Q: What does rev-vdW-DF2//r2SCAN+rVV10 give for the removal of one surface atom as HfF4(g) on hydroxylated (-111) surface of monoclinic HfO2 (2.3 μ1-OH and 2.3 bridging OH per nm²) with 4.6 HF per nm² adsorbed (simulation cell with a 1.31 nm² cross-section parallel to the surface) (remark: not checked against measurements; a rebuilt layer, which a real surface needn't reach; an upper bound)?
A: The energy cost of removal at the easiest site found, with any ligands abstracted from the surface is 7.31 eV.

Q: What does HSE06//r2SCAN+rVV10 give for the removal of one surface atom as SiF4(g) on (101) face of low cristobalite (SiO2), starting from 4.9 F nm⁻², following replacement of 3.7 O nm⁻² at a ratio of 2 F per O (simulation cell with a 1.63 nm² cross-section parallel to the surface) (remark: not checked against measurements; an upper bound)?
A: The energy cost of removal at the easiest site found, with any ligands abstracted from the surface is 1.45 eV.

Q: What does HSE06//r2SCAN+rVV10 give for the removal of one surface atom as SiF4(g) on silicon (100) surface, initially bare with p(2×2) buckled dimers, after adsorption of 3.4 × 10¹⁴ HF molecules/cm² (simulation cell with a 1.18 nm² cross-section parallel to the surface) (remark: not checked against measurements; an upper bound)?
A: The energy cost of removal at the easiest site found, with any ligands abstracted from the surface is 4.97 eV.

Task: estimate the r2SCAN+rVV10 result for the removal of one surface atom as SnCl4(g) on hydroxylated rutile SnO2(110), with 4.7 terminal OH and 4.7 bridging OH per nm², after replacing 9.3 OH per nm² by Cl (simulation cell with a 1.29 nm² cross-section parallel to the surface) (remark: not checked against measurements; an upper bound; sensitive to the slab's thickness).
Answer: energy cost of removal at the easiest site found, with any ligands abstracted from the surface 5.08 eV

Q: What does r2SCAN+rVV10 give for the removal of one surface atom as AlCl3(g) on initially clean α-Al2O3(0001) slab in which 2.9 oxygen atoms per nm² have each been exchanged for 2 Cl (simulation cell with a 1.37 nm² cross-section parallel to the surface) (remark: not checked against measurements; an upper bound)?
A: The energy cost of removal at the easiest site found, with any ligands abstracted from the surface is 5.14 eV.

Q: What does RPBE//r2SCAN+rVV10 give for the removal of one surface atom as Mo(g) on F-covered Mo(110) at a coverage of 1.2 F atoms/nm², starting from the clean surface (simulation cell with a 0.84 nm² cross-section parallel to the surface) (remark: not checked against measurements; an upper bound)?
A: The energy cost of removal at the easiest site found, with any ligands abstracted from the surface is 6.50 eV.

Q: What does RPBE//r2SCAN+rVV10 give for the removal of one surface atom as GeBr4(g) on Br-covered Ge(100) at 12.5 Br atoms/nm², starting from the clean p(2×2) buckled-dimer surface (simulation cell with a 1.28 nm² cross-section parallel to the surface) (remark: not checked against measurements; a rebuilt layer, which a real surface needn't reach; an upper bound)?
A: The energy cost of removal at the easiest site found, with any ligands abstracted from the surface is -0.22 eV.

Q: What does rev-vdW-DF2//r2SCAN+rVV10 give for the removal of one surface atom as AgBr(g) on Br-covered Ag(100) at a coverage of 18.1 Br atoms/nm², starting from the clean surface (simulation cell with a 1.33 nm² cross-section parallel to the surface) (remark: not checked against measurements; a rebuilt layer, which a real surface needn't reach; an upper bound)?
A: The energy cost of removal at the easiest site found, with any ligands abstracted from the surface is 2.58 eV.

Task: estimate the RPBE//r2SCAN+rVV10 result for the removal of one surface atom as CuH(g) on H-covered Cu(100) at a coverage of 3.9 H atoms/nm², starting from the clean surface (simulation cell with a 1.01 nm² cross-section parallel to the surface) (remark: not checked against measurements; an upper bound).
Answer: energy cost of removal at the easiest site found, with any ligands abstracted from the surface 2.71 eV

Q: What does rev-vdW-DF2//r2SCAN+rVV10 give for the removal of one surface atom as Ni(g) on hydrogen-modified NiSi(010) (initially bare, 10.6 adsorbed H/nm², Pnma indexing with b as the smallest lattice constant) (simulation cell with a 1.13 nm² cross-section parallel to the surface) (remark: not checked against measurements; a rebuilt layer, which a real surface needn't reach; an upper bound; the starting surface has a lower form)?
A: The energy cost of removal at the easiest site found, with any ligands abstracted from the surface is 5.69 eV.

Q: What does RPBE//r2SCAN+rVV10 give for the removal of one surface atom as AlI3(g) on I-covered Al(110) at a coverage of 13.3 I atoms/nm², starting from the clean surface (simulation cell with a 0.90 nm² cross-section parallel to the surface) (remark: not checked against measurements; a rebuilt layer, which a real surface needn't reach; an upper bound)?
A: The energy cost of removal at the easiest site found, with any ligands abstracted from the surface is -2.06 eV.

Task: estimate the rev-vdW-DF2//r2SCAN+rVV10 result for the removal of one surface atom as Ir(g) on I-covered Ir(111) at a coverage of 3.9 I atoms/nm², starting from the clean surface (simulation cell with a 0.76 nm² cross-section parallel to the surface) (remark: not checked against measurements; an upper bound).
Answer: energy cost of removal at the easiest site found, with any ligands abstracted from the surface 8.70 eV

Task: estimate the r2SCAN+rVV10 result for the removal of one surface atom as TiF4(g) on TiN(111), with a full layer of O in the places of the next N, after adsorbing 19.4 F per nm² (simulation cell with a 0.93 nm² cross-section parallel to the surface) (remark: not checked against measurements; a rebuilt layer, which a real surface needn't reach; an upper bound).
Answer: energy cost of removal at the easiest site found, with any ligands abstracted from the surface 1.54 eV

Task: estimate the rev-vdW-DF2//r2SCAN+rVV10 result for the removal of one surface atom as SiBr(g) on initially bare Si0.5Ge0.5(100), with buckled dimers (p(2×2)), after adsorbing 4.9 Br per nm² (simulation cell with a 1.23 nm² cross-section parallel to the surface) (remark: not checked against measurements; an upper bound; one random arrangement of the alloy).
Answer: energy cost of removal at the easiest site found, with any ligands abstracted from the surface 4.29 eV

Task: estimate the RPBE//r2SCAN+rVV10 result for the removal of one surface atom as InF3(g) on otherwise bare amorphous InGaZnO4 slab carrying 7.7 adsorbed HF per nm² (simulation cell with a 1.16 nm² cross-section parallel to the surface) (remark: not checked against measurements; a rebuilt layer, which a real surface needn't reach; an upper bound; one patch of a glass that a learned potential made).
Answer: energy cost of removal at the easiest site found, with any ligands abstracted from the surface 2.40 eV

Q: What does rev-vdW-DF2//r2SCAN+rVV10 give for the removal of one surface atom as Ru(g) on initially bare Ru(10-10), after adsorbing 8.7 O per nm² (0.92 nm² cell) (remark: not checked against measurements; an upper bound; r2SCAN+rVV10's magnetism here may be an artefact)?
A: The energy cost of removal at the easiest site found, with any ligands abstracted from the surface is 8.41 eV.

Task: estimate the RPBE//r2SCAN+rVV10 result for the removal of one surface atom as TiF4(g) on anatase TiO2(001) with 4.7 terminal OH nm⁻², after F substitution of 3.1 OH nm⁻² (simulation cell with a 1.28 nm² cross-section parallel to the surface) (remark: not checked against measurements; a rebuilt layer, which a real surface needn't reach; an upper bound).
Answer: energy cost of removal at the easiest site found, with any ligands abstracted from the surface 4.26 eV

Q: What does rev-vdW-DF2//r2SCAN+rVV10 give for the removal of one surface atom as PtO2(g) on O-covered Pt(111) at a coverage of 3.7 O atoms/nm², starting from the clean surface (simulation cell with a 0.80 nm² cross-section parallel to the surface) (remark: not checked against measurements; an upper bound)?
A: The energy cost of removal at the easiest site found, with any ligands abstracted from the surface is 4.71 eV.

Q: What does r2SCAN+rVV10 give for the removal of one surface atom as SiH4(g) on initially bare CoSi2(111), ending in a Si-Co-Si trilayer, after adsorbing 16.4 H per nm² (simulation cell with a 1.10 nm² cross-section parallel to the surface) (remark: not checked against measurements; an upper bound)?
A: The energy cost of removal at the easiest site found, with any ligands abstracted from the surface is 2.30 eV.

Q: What does rev-vdW-DF2//r2SCAN+rVV10 give for the removal of one surface atom as NH3(g) on rearranged form of amorphous Si3N4 with NH2 and NH, after adsorbing 0.9 HF per nm² (1.16 nm² cell) (remark: not checked against measurements; a rebuilt layer, which a real surface needn't reach; an upper bound; one patch of a glass that a learned potential made)?
A: The energy cost of removal at the easiest site found, with any ligands abstracted from the surface is 3.08 eV.

Task: estimate the r2SCAN+rVV10 result for the removal of one surface atom as SiF(g) on 4H-SiC(0001), with one H on each top Si atom, after adsorbing 2.0 HF per nm² (simulation cell with a 0.98 nm² cross-section parallel to the surface) (remark: not checked against measurements; a rebuilt layer, which a real surface needn't reach; an upper bound; on the hexagonally stacked one of this polytype's two terraces).
Answer: energy cost of removal at the easiest site found, with any ligands abstracted from the surface 8.94 eV

Task: estimate the rev-vdW-DF2//r2SCAN+rVV10 result for the removal of one surface atom as GaF3(g) on reconstructed fluorinated (010) surface of β-Ga2O3, with F in terminal and bridging sites, following adsorption of 2.9 HF per nm² (simulation cell with a 1.37 nm² cross-section parallel to the surface) (remark: not checked against measurements; a rebuilt layer, which a real surface needn't reach; an upper bound).
Answer: energy cost of removal at the easiest site found, with any ligands abstracted from the surface 3.13 eV

Q: What does HSE06//r2SCAN+rVV10 give for the removal of one surface atom as InF(g) on initially bare InP(110), after adsorbing 4.1 HF per nm² (1.47 nm² cell) (remark: not checked against measurements; a rebuilt layer, which a real surface needn't reach; an upper bound)?
A: The energy cost of removal at the easiest site found, with any ligands abstracted from the surface is 2.73 eV.